First-principles data

crystal & space group & system & experiment & functional & remark & result \\
\hline
full-Heusler Ni2TiSn & - & - & density = 8.35 g/cm³ (AlCu2Mn type, powder, X-ray density) & DFT (r2SCAN) & - & density 8.45 g/cm³; energy above competing phases 55 meV/atom; cohesive energy 4.74 eV/atom; states at Fermi level 0.58 per eV per atom \\
Ca3Pt4Ge13(100) surface & Pm-3n, no. 223 & - & - & DFT (r2SCAN) & perhaps lowered by a distortion & surface energy 0.65 J/m² \\
LiZn2AlS4 & Pc, no. 7 & - & - & hybrid DFT (HSE06) & - & calculated least direct gap 4.14 eV \\
lanthanum monosilicide & I41/amd, no. 141 & - & - & revTPSS & - & net magnetic moment 0.00 μB per atom \\
silicon ditelluride & I-43m, no. 217 & - & - & DFT (r2SCAN) & - & formation energy -0.06 eV per atom \\
Tl2Ta2O7 & Imma & - & - & DFT (r2SCAN) & - & volume 13.7 Å³ per atom \\
SrCuMgGaSe4 & I-4 & - & - & DFT (r2SCAN) & - & net magnetic moment 0.00 μB per atom \\
tetragonal WSi2 & I4/mmm & elements: metals & - & DFT (r2SCAN) & - & energy of the cheapest swap of two unlike atoms 6.08 eV \\
W3C2 & P31m, no. 157 & - & - & DFT (r2SCAN) & - & bulk modulus 356 GPa \\
Ca10CoCr9O40 & I-4m2, no. 119 & - & - & r2SCAN+U & - & density 3.18 g/cm³; energy above competing phases 37 meV/atom \\
SrDy3Si4 & Pmn21, no. 31 & - & - & r2SCAN+rVV10 & - & bulk modulus 83 GPa \\
copper(II) tetracyanoborate & C2/m, no. 12 & - & - & r2SCAN+rVV10 & - & bulk modulus 22 GPa \\